DFT results

compound; symmetry; system; functional; remark; result; observed
Ni₂Cu₂Al₃ intermetallic; R3m; -; hybrid DFT (HSE06); -; D(E) averaged from about 0.2 eV below to about 0.2 eV above EF 0.353 states/eV per atom; -
Sr₂In₃Bi₂ intermetallic; C2/m; -; DFT (r2SCAN); -; D(E) averaged from about 0.2 eV below to about 0.2 eV above EF 0.423 states/eV per atom; -
CuTeSeCl; P2₁/c; 2D sheet, 3L; HSE06+D3; -; electron affinity (EA) 4.01 eV; -
VO₂ (vanadium oxide); I4/m; -; hybrid DFT (HSE06); doubtful; calculated energy gap 1.13 eV; VO2 (phase not stated): band gap 0.6 eV (insulating phase)
LaVO₄ (lanthanum vanadium oxide); I4₁/a; (0 0 1) facet, 14.8 Å thick layer; hybrid DFT (HSE06); -; electron affinity (EA) 3.20 eV; -
CsRbCd₂P₂ (cesium rubidium cadmium phosphide); P-3m1; C(P), 1/8 substitution; PBEsol+D3(BJ); -; calculated gap between the highest occupied and lowest unoccupied levels 0.000 eV; -
YNbSi (yttrium niobium silicide); P4/nmm; (1 0 0) facet, 7.9 Å thick layer; SOGGA; doubtful: it includes the strain energy of another functional's geometry; surface energy 2.02 J m-2; -
YSc₂S₃ (yttrium scandium sulfide); P-3m1; -; DFT (PBEsol); -; lowest optical phonon frequency at Γ (imaginary shown as negative) 135.4 cm-1; -
NaBa₄B₃N₆; Im-3m; neutral Na(Ba), supercell size: 28 atoms; hybrid DFT (HSE06); -; "calculated width of the largest electronic gap close to EF 3.130 eV; calculated gap between the highest occupied and lowest unoccupied levels 0.000 eV"; -
ScGeNbO₆; P4₂nm; neutral V(O) (site 3 of 3), 36-atom cell, chemical potentials of the pure elements; r²SCAN+D3(BJ)-ATM; -; formation energy 4.97 eV; -
HfZr₇N₈ (hafnium zirconium nitride); P-6m2; S(N) (site 1 of 4), dopant: S, 3.12%; DFT (r2SCAN); -; D(E) averaged from about 0.4 eV below to about 0.4 eV above EF 0.264 states/eV per atom; -
Pd₂In₃ intermetallic; P-3m1; Hf(Pd), 1/12 substitution; DFT (PBEsol); -; D(E) averaged from about 0.4 eV below to about 0.4 eV above EF 0.352 states/eV per atom; -
RaHN; I4mm; O(N), 1/8 substitution; DFT (r2SCAN); -; substitution energy E_sub -2.11 eV; -
Y3AuZn2; P4/mmm; -; DFT (r2SCAN); -; "optical reflectivity at a wavelength of 589 nm 53.28 %; refractive index at 589 nm 2.829; imaginary refractive index (589 nm) 3.092; refractive index at 193 nm 1.617; imaginary refractive index (193 nm) 1.804"; -
CsUAgSe₃ (cesium uranium silver selenide); Cmcm; (1 1 0) facet, 8.1 Å thick layer; DFT (r2SCAN); -; maximum atom-resolved spin moment 1.958 Bohr magnetons; -
Sr₃Ca₄Zn intermetallic; P4/mmm; (1 1 0) facet, 13.7 Å thick layer; r²SCAN+D3(BJ); -; vacuum work function 2.67 eV; -